Simulation summary

- LiSbS2 (No. 148), Cu_i[0] center, 48-atom supercell, elemental reference states: r2SCAN ΔEf 0.63 eV
- CrSbSe (No. 198): LDA maximum spin magnetic moment on a single atom 3.393 μ_B
- BiSc3S6 (010) (No. 11), film thickness 3.8 Å: HSE06 avg. NN distance rNN 2.465 Å, slab thickness between the outermost nuclei 3.339 Å, minimum distance between any two atoms 2.400 Å
- Sn4Ge3Si9 (Pm), Al substituting for Sn (next to 2 Si and 2 Sn), 1 in 8: PBEsol substitution energy 0.12 eV
- SnGe4Si (No. 1), Pb_Sn center (next to 2 Ge and 2 Si), site fraction 1/4: LDA DOS within ~0.4 eV of EF 0.071 states/eV per atom
- In2Pd8La (010) (No. 2), film thickness 12.3 Å: HSE06 computed bandgap energy 0.00 eV
- Y2GeCl2 (No. 166), two-dimensional (2D) nanosheet, 2-layer-thick film: HSE06+D3 ionization potential 4.48 eV
- Ni2Ti3Zr2 (No. 12), Ag_Ni center, site fraction 1/8: HSE06 DOS within ~0.4 eV of EF 0.677 states/eV per atom
- δ-TaNO (110), film thickness 9.7 Å: vdW-DF2 (remark: doubtful: it includes the strain energy of another functional's geometry) surface energy 1.81 J/m2
- In2Cu2AgNi (11-20) (No. 156), film thickness 4.4 Å: PBEsol surface energy 1.01 J/m2
- AgZr2Sc2 (No. 139): PBEsol DOS within ~0.4 eV of EF 1.182 states/eV per atom
- V3Ta2TiC3 (No. 156): optB88-vdW (remark: doubtful: it includes the strain energy of another functional's geometry) ΔHf -0.58 eV per atom
- L12 SnPd3 (No. 221), W_Sn center, site fraction 1/8: HSE06 computed occupied-unoccupied gap 0.000 eV
- Fe2Al3Si (Fd-3m): r2SCAN+rVV10 DOS within ~0.4 eV of EF 0.536 states/eV per atom
- Bi3Ga3Y10 (No. 189), Lu_Y center (next to 3 Bi, 2 Ga and 10 Y), site fraction 1/20: SOGGA11 (remark: doubtful: it includes the strain energy of another functional's geometry) substitution energy 0.26 eV
- Ag2Au (100) (No. 71), film thickness 5.7 Å: r2SCAN+SOC work function 4.31 eV
- Zn2Ni5As (100) (No. 139), film thickness 3.6 Å: HSE06 computed bandgap energy 0.00 eV
- MgAl2O4 (Cmcm), H substituting for O (next to 4 Al), 1 in 40: SevenNet-0 (machine-learned potential) substitution energy 5.62 eV
- ordered Ag4Al0.5Ga2.5 (No. 6): r2SCAN average distance from Al to its 12 nearest neighbors 2.862 Å, average distance from Ga to its 12 nearest neighbors 2.874 Å
- SnAlTi2 (No. 123), Va_Al[0] center, periodic cell with 32 atoms: PBEsol DOS within ~0.4 eV of EF 0.849 states/eV per atom
- ordered Hf0.5Ti1.5Cu (No. 99), Va_Cu[0] center (13-fold site), 24-atom supercell, elemental reference states: PET-OMat-S (machine-learned potential) ΔEf 1.41 eV
- BiSrNO5 (No. 1), Va_O[0] center (site 6 of 6), 32-atom supercell, elemental reference states: SevenNet-l3i5 (machine-learned potential) ΔEf 1.20 eV
- ordered Ba1.5Sr0.5Si3 (No. 38): LDA (remark: doubtful: it includes the strain energy of another functional's geometry) formation energy referenced to the Cmcm phases of Sr2Si3 and Ba2Si3 0.173 meV/atom
- NiAs-type TiSe (P63/mmc), Ir substituting for Ti, 1 in 18: PET-OMat-S (machine-learned potential) substitution energy 2.92 eV